{"compound": "wz-AlN with Ge and compensating vacancies on 18.8% and 6.25% of the cation lattice sites, respectively", "system": "zero stress, single Al36Ge9N48 SQS, lowest-energy unconstrained switching path found, 48 f.u. reversed", "method": "r2SCAN+rVV10", "remark": "not checked against measurements", "ferroelectric switching energy barrier [meV per formula unit]": 71.7}
{"compound": "polar ZrO2 (Pca2_1, No. 29) with 12.5% Y occupancy of the cation positions, the dopants grouped on adjoining sites and 3.12% of the O positions left empty to compensate", "system": "crossing pathway (O through the cation planes, via Pbcm), uniform ferroelectric switching in a Zr28Y4O62 supercell at zero stress", "method": "r²SCAN", "remark": "not checked against measurements; the polar phase is strongly distorted", "ferroelectric switching energy barrier [meV per formula unit]": 167.0, "reaction energy of polarization switching, E_final − E_initial, without dopant rearrangement [meV per formula unit]": 11.7, "c-axis spontaneous polarization, half the polarization change on switching [μC cm⁻²]": 73.7}